DFT results

HSE06 run on silicon dioxide (SiO₂) (space group I4̄2d), +3% strain along [110], no Poisson relaxation finished: calculated E_g = 7.4 eV [experiment: unstrained SiO2 (amorphous, fused silica): band gap = 9.0 eV (298 K)]
HSE06 run on MgAl₂SnO₆ (space group R3), under biaxial strain of +0.5% in the (0001) plane finished: calculated E_g = 5.1 eV